Calculated properties

| compound | space group | system | theory | remark | result |
|---|---|---|---|---|---|
| Bi3SbTe6 | #166 | S_Te, ordered alloy, 6c Wyckoff site, 3-fold Bi coordination, average bond length 3.07 Å, defect-favouring growth limit, μ_S = -0.35 eV and μ_Te = 0 eV referenced to the pure elements | r2SCAN+rVV10 with HSE06 band edges | not checked against measurements | energy of formation for net charge 0 with the electron chemical potential at the VBM 0.34 eV; E_form (EF at midgap) 0.34 eV |
| excess fluorine atom in a-Ta50C25N25 | - | in one cell, at the highest saddle of the easiest endless path, with nearby atoms Ta 2.10, Ta 2.16, N 2.23, N 2.25, Ta 2.40, Ta 2.57 Å away, without zero-point energy | PBEsol on rescaled r2SCAN geometries | not checked against measurements; an unconverged hop may be higher; for H in metallic glasses such barriers are mostly above the measured ones; a learned potential made the glass | activation energy for permeation per atom relative to F2 gas -0.55 eV |
| an O vacancy with 2 N in place of 2 O beside it near the interface of orthorhombic Hf0.5Zr0.5O2(100) on amorphous Al2O3 | - | 0.0 Å into the amorphous Al2O3 from interface 1 | TASK | one site in one model; involves a charge at which two N have bonded as N2 or its anion; the defect moves or rebonds away from this site; includes a wider rearrangement of the stack; the same calculation in HSE06 missed its lab check | thermodynamic transition level (+2/0) with respect to the valence band maximum of orthorhombic Hf0.5Zr0.5O2 2.63 eV |
| bare GaN(10-10) surface | - | band of the antisymmetric Si-C stretch of CH3 bonded to Si (mixed with the rock of CH3 bonded to Si; the higher in wavenumber of 2 such; 2 modes per cell) at the reacting site after the step SiMe3(NMe2) → SiMe3* + NMe2*, cell area 1.0 nm² | rev-vdW-DF2 | not checked against measurements; the product may have lower forms | integrated IR absorption intensity per cell, polarised along the surface normal 0.0 km/mol |
| Al7BN8 | #8 | Cd_Al, atomically ordered alloy, substitution at the 4b Wyckoff site, 4 neighbouring N atoms, average site–N distance 1.90 Å | r2SCAN with HSE06 band edges | the host's gap may be too narrow; this method missed its lab check | E(0/1-) - E_VBM 1.24 eV; E_CBM - E(0/1-) 3.85 eV |
| 3C-SiC:Se (F-43m, [Se] = 1.5×10²¹ cm⁻³, 3.12% of C sites) | - | periodic neutral impurities, r2SCAN lattice of the undoped host, spin-orbit coupling neglected | TASK on r2SCAN geometries | not checked against measurements | ΔEV on doping (host-core aligned) -0.088 eV; valence-band-edge spectral weight after doping 99 %; atom-projected weight of Se at the valence band edge EV 3.0 %; change in CBM energy due to doping, with the host atom cores as reference -0.249 eV; fraction of spectral weight preserved at the conduction band edge 99 %; Se character at the bottom of the conduction band 2.8 % |
| single Ir-for-Si substitution 3.4 Å under the mixed Si–Ti termination of TiSi(210) | - | b shortest, a longest axis (b < c < a) | rev-vdW-DF2 | - | height of the iridium atom over the uppermost atoms of the pristine surface -3.33 Å; deviation of the iridium atom from the regular lattice position 0.07 Å; nearest-neighbor Ir–Si distance 2.41 Å; nearest-neighbor Ir–Ti distance 2.50 Å; Ir Bader charge -2.06 e; Δr_max (host atoms) 0.07 Å |
| reaction Ru(cymene)(chd)* → Ru(cyclo[CH2CHCHCHCHCH])(cymene)* + H* on Ru(10-15) precovered with 5.9 O per nm² | - | 1.69 nm² cell, chd: 1,3-cyclohexadiene, cymene: p-cymene | r2SCAN+rVV10//rev-vdW-DF2 | the same calculation in rev-vdW-DF2 missed its lab check on clean surfaces' barriers; the barrier may be far too high, as the path may not begin at the reactant's lowest pose; the layer rearranges into a higher form than its reference, and a lower one may exist; the search may have missed a lower arrangement of the layer | apparent activation energy relative to the gas-phase reactant -2.95 eV |
| gas-phase e⁻ + MoCl5(OC4H8) → MoCl5 + [OC4H8]⁺ + 2 e⁻ | - | thf: tetrahydrofuran | PBE0-D3(BJ)//ωB97X-D3(BJ) | not checked against measurements | thermochemical reaction threshold ΔE(0 K) 9.89 eV |
| thermal atomic layer deposition of Ni2Al3 on the Al-terminated Ni2Al3(10-11) surface from Ni(CH2CHCH2)Cp, followed by Al(CH3)2Cl and then H2 | - | doses: 10 Pa for 2 s then 100 Pa for 10 s then 100 Pa for 10 s, with 5 s purges | a mean-field microkinetic model on r2SCAN+rVV10//rev-vdW-DF2 (worse than guessing on published processes) | this model missed its lab check; growth from the precursor alone may be false; the model has no sink for the precursor's carbon, so any that stays limits growth; no growth of Ni2Al3, with solid Al4C3 favoured; that may be false, as this functional puts deposition too far uphill | net Al growth per cycle at 100 °C 0.00 atoms/nm²; net Ni growth per cycle at 100 °C 0.00 atoms/nm² |
| SiO2 (amorphous, low density) | - | reaction Si-O + H2 → Si-H + H-O of one molecule with one Si-O bond, for one 1.62 Å Si–O bond chosen for its low-energy transition state, attacked Si coordinated by 4 O, leaving O by 2 Si, Si–O–Si angle 129° | PBE0-D3(BJ) on r2SCAN+rVV10 geometries | barely checked against measurements; the glass is a bond-switching model; probably about 0.2 eV too low, to judge by coupled cluster on molecules | ΔE‡ (relative to the separated gas molecule and glass) 2.02 eV; ETS − E(lowest state of the molecule beside the bond) 2.14 eV |
| reactant complex of the gas-phase ligand exchange Ir(EtCp)(cod) + AlH3 → IrH(cod) + AlH2(EtCp) | - | singlet; cod: 1,5-cyclooctadiene | r2SCAN-D4//ωB97X-D3(BJ) | not checked against measurements | ΔH(298 K) relative to separated reactants -62.6 kJ mol⁻¹ |
| insertion SiBr4(g) + SiF2(g) → SiBr3SiBrF2(g) | - | - | transition-state theory with Eckart tunneling on r2SCAN-D4//ωB97X-D3(BJ) | the same calculation in ωB97M-V missed its lab check on rates; may be far slower at low pressure | log₁₀ of the second-order rate constant (cm³ molecule⁻¹ s⁻¹) in the infinite-pressure limit at 100 °C -20.2; log₁₀ of the second-order rate constant (cm³ molecule⁻¹ s⁻¹) in the infinite-pressure limit at 200 °C -19.0; log₁₀ of the second-order rate constant (cm³ molecule⁻¹ s⁻¹) in the infinite-pressure limit at 300 °C -18.1; log₁₀ of the second-order rate constant (cm³ molecule⁻¹ s⁻¹) in the infinite-pressure limit at 400 °C -17.5 |
| zinc-blende GaP | - | Ag_Ga, spin-polarized, total moment 1 μB at charge state -1 and 0 μB at charge state -2 | HSE06 | from an extrapolated curve; such barriers missed their lab check, and real ones can be far lower | classical hole trapping barrier from configuration-coordinate potential energy curves, defect charge -2 before capture 1.04 eV |
| a-In-Ga-O (cation ratio In:Ga = 1:2) | - | O atom (bonded to 1 In and 2 Ga; 3.75 Å from the defect) at interstitial H (charge -1; as a hydroxyl; nearest metals Ga at 2.4 Å, Ga at 2.4 Å, Ga at 2.5 Å, Ga at 2.7 Å and In at 2.9 Å) | LAK on r2SCAN geometries | such values missed their lab check; a learned potential made the glass; metals trap two of the electrons, and in HSE06 such forms are almost never as stable as charge +1; includes a lasting rearrangement of the glass | NQCC C_Q for ¹⁷O 4.22 MHz |
| a Si vacancy with added H near the interface of nitrided SiO2 on 4H-SiC(11-20) | - | 2.2 Å into the 4H-SiC from interface 1 | HSE06 | one site in one model; the defect moves or rebonds away from this site; the passivant doesn't stay bonded at the defect; its rebonding leaves an atom further out short of a bond; its depth differs with its charge; not checked against measurements | E_bind relative to an isolated H atom (Fermi energy at the 4H-SiC VBM, positive for exothermic binding) 3.15 eV |
| a-InGaZnO (In:Ga:Zn = 5:1:3) | - | O atom (bonded to 4 In; 2.73 Å from the defect) at an O vacancy holding one H (charge -1; as H on metal; the missing O was bonded to 3 In and 1 Zn; nearest metals In at 1.6 Å, In at 2.0 Å, Zn at 2.1 Å, In at 2.7 Å and In at 3.4 Å) | LAK on r2SCAN geometries | such values missed their lab check; a learned potential made the glass; it may ionize in a larger cell; metals trap two of the electrons, and in HSE06 such forms are almost never as stable as charge +1 | NQCC C_Q for ¹⁷O 1.40 MHz |
| amorphous In-Ga-Zn oxide (In:Ga:Zn = 3:2:1) | - | O atom (bonded to 2 In, 1 Ga and 1 Zn; 3.32 Å from the defect) at an O vacancy (charge +2; the missing O was bonded to 1 In, 2 Ga and 1 Zn; nearest metals In at 2.3 Å, Ga at 2.3 Å, Ga at 2.4 Å, Zn at 2.9 Å and Ga at 3.0 Å) | r2SCAN | not checked against measurements; a learned potential made the glass; without the cell's charged background, about 0.2 eV higher per unit of positive charge; with the core hole its sign may differ | initial-state chemical shift of the O 1s binding energy from its mean in the defect-free film 0.05 eV; initial-state chemical shift of the O 1s XPS binding energy from the same atom's defect-free value -0.36 eV |
| reaction Si2H6* → 2 SiH3* on Ni-terminated δ-Ni2Si(100) (axes b < a < c) precovered with 13.4 Si per nm² | - | surface cell area 1.05 nm² | RPBE//rev-vdW-DF2 | not checked against measurements; the surface itself rearranges | ΔE_rxn (species adsorbed separately) -1.51 eV |
| the aqueous oxidation of the Al-As bond of Al(OH)2(H2O)-AsH2 (a cluster model of AlAs) by H2O2 | - | 3 further explicit waters, etchant at 1 mol/L, multistep oxidation | ωB97M-V/C-PCM//B3LYP-D4 | this method missed its lab check; the change with temperature is unreliable; the metal has fewer neighbors than in many solids, so may react far more easily than its film; the metal may hold too few waters; ωB97M-V's barriers on metals are below measured ones | log10 of the Eyring rate constant per bond (s⁻¹) at 80 °C and 1 M etchant 3.7 |
| loss of one H atom from adsorbed CH3CH2CH to the Rh(100) surface, leaving CH3CH2C* and H* | - | - | optB88-vdW//rev-vdW-DF2 | not checked against measurements | ΔE_rxn (species adsorbed separately) -0.76 eV |
| monolayer of MoS2, then modified (S replaced by 2 O: 11.5 per nm²) | - | recoil ejection of MoO4 from the surface, kick along the outward normal to the group MoO4 as a whole with ligands that it shared with its neighbours, which has 2 Mo-O and 3 O-Mo bonds to the surface and whose Mo lies 1.85 Å below the highest atom, 1.40 nm² cell at 0 K | r2SCAN molecular dynamics | not checked against measurements | estimated outward kinetic energy of the ejected MoO3 after a recoil of 24.06 eV 2.01 eV; estimated outward kinetic energy of the ejected MoO3 after a recoil of 25.44 eV 5.28 eV; estimated outward kinetic energy of the ejected MoO3 after a recoil of 28.44 eV 8.00 eV |
| hafnon (HfSiO4) | - | Cu_Hf, charge -2, spin 1/2, about C2v symmetry, nucleus: Hf with 8 O at 2.01 to 2.30 Å, 3.57 Å from the atom with the most spin, mean of 2 alike | DD-PBE0 on HSE06 geometries | hardly checked against measurements for such a metal; the isotropic part lacks core polarization | Hf-177 isotropic HFCC -1.19 MHz; ¹⁷⁷Hf dipolar HFC A_dip (A∥ = A_iso + 2A_dip) 0.05 MHz |
| bare hexagonal La2O3(0001) | - | F atom (bonded to C; one of 5 alike) of intact adsorbed hexafluoroacetylacetone (enol), coverage 0.83 per nm² | r2SCAN ΔSCF on r2SCAN+rVV10 geometries | not checked against measurements | initial-state part of the F 1s shift (relative to F bonded to C in gaseous Hhfac, a weighted mean over 6 such atoms) -0.65 eV |